DFT results

According to PBEsol, Ti₃Co₃Cu₂Al₄ (space group No. 21) has a density of states within about 0.4 eV of the Fermi level of 0.919 states/eV per atom.
At the PBEsol level, W2F5 (space group C2/c) (on the lattice of Cr2F5) (remark: doubtful: a missing or small moment may come from starting with too little spin, or none) shows a density of states within about 0.4 eV of the Fermi level of 1.090 states/eV per atom.
According to LDA, Co₃Pd₂ (space group No. 139) (spins antiparallel between neighbouring (110) planes) has a density of states within about 0.4 eV of the Fermi level of 2.167 states/eV per atom and a largest spin moment on one atom of 1.372 μB.
At the TPSS level, TiZrS₄ (space group No. 166) (pressure: 10 GPa) shows a density of states within about 0.4 eV of the Fermi level of 0.372 states/eV per atom.
At the LDA level, Ti₂IrNiSi₂ (space group No. 11) (uniaxially strained by +1.5% along [001]) (remark: doubtful: the average over energy may be far from the value at the Fermi level itself, and can even change the other way) shows a density of states within about 0.4 eV of the Fermi level of 0.675 states/eV per atom.
According to MS2, Nb₅MoC₃B₃ (space group No. 156) (pressure: 7.5 GPa) has a density of states within about 0.4 eV of the Fermi level of 0.413 states/eV per atom.
At the r2SCAN+D3(BJ) level, Si₅C₇ (space group No. 8) (+1% equibiaxial strain in (010)) shows a density of states within about 0.4 eV of the Fermi level of 0.089 states/eV per atom.
According to revPBE, Hg₂Re₂O₇ (space group No. 227) has a density of states within about 0.4 eV of the Fermi level of 0.554 states/eV per atom, a spin polarisation near the Fermi level of -0.24 % and a largest spin moment on one atom of 0.308 μB.
At the optB88-vdW level, MnNi (space group No. 38) (uniaxially strained by +2% along [010]) (remark: doubtful: the average over energy may be far from the value at the Fermi level itself, and can even change the other way) shows a density of states within about 0.4 eV of the Fermi level of 1.271 states/eV per atom.
According to PBE, MgCr₄O₈ (space group No. 216) (+0.5% equibiaxial strain in (001)) has a density of states within about 0.4 eV of the Fermi level of 0.508 states/eV per atom, a spin polarisation near the Fermi level of 99.94 %, a largest spin moment on one atom of 2.087 μB, an energy relative to the unstrained cell of 0.323 meV/atom and a mean in-plane stress, positive in tension of 0.909 GPa.
At the rev-vdW-DF2 level, NbWMo₂Se₈ (space group No. 25) (-1.5% equibiaxial strain in (010)) (remark: doubtful) shows a density of states within about 0.4 eV of the Fermi level of 0.303 states/eV per atom.
According to WC, HfMoN2 (space group P-6) has a density of states within about 0.4 eV of the Fermi level of 0.203 states/eV per atom.